| crystal | system | theory | Δμ⊥ per cell (outward positive, post-step minus pre-step surface, any gas product gone) [e Å] |
|---|---|---|---|
| Si(100)(2×1) with two H atoms per dimer (one on each Si) | etch step (*Si)2(*SiH)SiH + F2(g) → (*Si)(*SiH)SiHF + *SiF (F2 breaking the Si-Si back bond; biaxially strained by +2%), A_cell = 1.23 nm² | r²SCAN+rVV10 | -0.19 |